| formula | theory | remark | harmonic Gibbs free energy of adsorption at 10 Pa and 200 °C [eV] | harmonic Gibbs free energy of adsorption at 10 Pa and 300 °C [eV] | harmonic Gibbs free energy of adsorption at 10 Pa and 400 °C [eV] |
|---|---|---|---|---|---|
| CH3F adsorbed on Cu(111) | optB88-vdW//rev-vdW-DF2 | the same calculation in rev-vdW-DF2 missed its lab check on binding energies | 0.74 | 0.93 | 1.11 |
| adsorbed MoI3 on Si-terminated Mo3Si(110) | r2SCAN+rVV10//rev-vdW-DF2 | the same calculation in rev-vdW-DF2 missed its lab check on binding energies | -3.49 | -3.19 | -2.89 |
| SiCl2F2 adsorbed on the Ni/Si termination of NiSi(111) | r2SCAN+rVV10//rev-vdW-DF2 | the same calculation in rev-vdW-DF2 missed its lab check on binding energies | 0.83 | 1.07 | 1.30 |
| HCl adsorbed on the silicon-terminated (021) face of the C49 polymorph of TiSi2 (a axis shortest, b axis longest) | rev-vdW-DF2 | this method missed its lab check on binding energies | 0.73 | 0.92 | 1.12 |
| cyclo[CH2CH2CH2CH2CH2] adsorbed on Mo(321) | optB88-vdW//rev-vdW-DF2 | the same calculation in rev-vdW-DF2 missed its lab check on binding energies | 0.57 | 0.83 | 1.08 |
| SiO adsorbed on Al-terminated Al3Ta(110) | r2SCAN+rVV10//rev-vdW-DF2 | the same calculation in rev-vdW-DF2 missed its lab check on binding energies | -1.29 | -1.04 | -0.80 |
| AlH2Br on Al-terminated γ-TiAl(110) | optB88-vdW//rev-vdW-DF2 | the same calculation in rev-vdW-DF2 missed its lab check on binding energies; a bond is so stretched that an adsorbate may be little more than its pieces | -0.77 | -0.51 | -0.24 |
| Al(C2H5)Cl2 adsorbed on Al/Ir-terminated IrAl(110) | r2SCAN+rVV10//rev-vdW-DF2 | the same calculation in rev-vdW-DF2 missed its lab check on binding energies | -0.88 | -0.60 | -0.33 |
| atomic Br adsorbed on W(110) | optB88-vdW//rev-vdW-DF2 | the same calculation in rev-vdW-DF2 missed its lab check on binding energies | -2.83 | -2.62 | -2.41 |
| adsorbed SiH4 on Si-terminated Mo5Si3(110) | RPBE//rev-vdW-DF2 | the same calculation in rev-vdW-DF2 missed its lab check on binding energies; some starts fell apart, so it may be short-lived | 0.62 | 0.85 | 1.08 |
| RuO3 on Ru(10-15) | RPBE//rev-vdW-DF2 | the same calculation in rev-vdW-DF2 missed its lab check on binding energies | -3.39 | -3.10 | -2.82 |
| atomic I adsorbed on Mo/Si-terminated tetragonal MoSi2(110) | optB88-vdW//rev-vdW-DF2 | the same calculation in rev-vdW-DF2 missed its lab check on binding energies | -1.91 | -1.71 | -1.51 |
| WBr4 adsorbed on Si-terminated tetragonal WSi2(112) | r2SCAN+rVV10//rev-vdW-DF2 | the same calculation in rev-vdW-DF2 missed its lab check on binding energies; the surface itself rearranges | -1.62 | -1.33 | -1.04 |
| AlCp adsorbed on Al-terminated RuAl(100) | RPBE//rev-vdW-DF2 | the same calculation in rev-vdW-DF2 missed its lab check on binding energies | 0.74 | 0.97 | 1.19 |
| Al(C2H5)2Cp adsorbed on Al-terminated Al3Ti(110) | optB88-vdW//rev-vdW-DF2 | the same calculation in rev-vdW-DF2 missed its lab check on binding energies | 0.32 | 0.62 | 0.91 |
| CH3CHCH2/RhSi(011) (MnP-type, Si-terminated, axes b < a < c) | rev-vdW-DF2 | this method missed its lab check on binding energies | 0.39 | 0.67 | 0.94 |